First-principles data

Task: estimate the r²SCAN result for ScPdSn₄ (#140).
Answer: electrons per atom (filled shells, Sn 5p) 2.6 and band centre from the Fermi level (filled shells, Sn 5p) -3.00 eV

Task: estimate the r²SCAN result for TiNi6Ge (P4/mmm).
Answer: electrons per atom (filled shells, Ti 3d) 2.9, band centre from the Fermi level (filled shells, Ti 3d) -2.82 eV, electrons per atom (filled shells, Ni 3d) 8.9, band centre from the Fermi level (filled shells, Ni 3d) -2.09 eV, electrons per atom (filled shells, Ge 4s) 1.5 and band centre from the Fermi level (filled shells, Ge 4s) -9.96 eV

Q: What does r²SCAN give for Mg₈Zn₂Ga (#12)?
A: The electrons per atom (filled shells, Zn 3d) is 10, the band centre from the Fermi level (filled shells, Zn 3d) is -7.62 eV, the electrons per atom (filled shells, Ga 4s) is 1.7, the band centre from the Fermi level (filled shells, Ga 4s) is -6.35 eV, the electrons per atom (filled shells, Ga 4p) is 3.9 and the band centre from the Fermi level (filled shells, Ga 4p) is -2.54 eV.

Q: What does r²SCAN give for Sr₂ScZrO₆ (#12)?
A: The electrons per atom (filled shells, Sc 3d) is 1.2, the band centre from the Fermi level (filled shells, Sc 3d) is -2.16 eV, the electrons per atom (filled shells, Zr 4d) is 1.8, the band centre from the Fermi level (filled shells, Zr 4d) is -2.61 eV, the electrons per atom (filled shells, O 2p) is 5.0 and the band centre from the Fermi level (filled shells, O 2p) is -1.54 eV.